Simulation summary

When the aqueous oxidation of the Ge-Ge bond of GeF3-GeH3 (a cluster model of germanium) by HO2⁻ (3 further explicit waters, etchant at 1 mol/L, multistep oxidation) is calculated with PBE0-D3(BJ)/SMD//B3LYP-D4 (remark: this method missed its lab check), the G(fifth intermediate, adduct) − G(separated reactants) at 25 °C is 12.7 kJ/mol, the Gibbs energy of the sixth transition state relative to the separated reactants (Ge-O forms, Ge-Ge breaks and Ge-O breaks, 25 °C) is 21.7 kJ/mol, the Gibbs energy of the sixth intermediate relative to the separated reactants (with the bond broken and nothing in its place, 25 °C) is -50.5 kJ/mol, the Gibbs energy of the seventh transition state relative to the separated reactants (Ge-O forms, O-O breaks and H transfer, 25 °C) is 15.7 kJ/mol and the Gibbs free energy of the product complex relative to the separated reactants at 25 °C is -413.4 kJ/mol.
We ran PBE0-D3(BJ)/SMD//B3LYP-D4 on aqueous Ge-O scission with H2O2 as the etching species (no O-O cleavage, GeF3-OGe(OH)3 cluster for GeO2) (3 additional explicit water molecules, 1 M etchant, associative mechanism) (remark: this method missed its lab check) and found that its G(fifth intermediate, adduct) − G(separated reactants) at 25 °C is 1.2 kJ/mol, its ΔG‡ of the Ge-O bond-breaking transition state TS6 with respect to the separated reactants at 25 °C is 6.5 kJ/mol and its Gibbs free energy of the product complex relative to the separated reactants at 25 °C is -13.8 kJ/mol.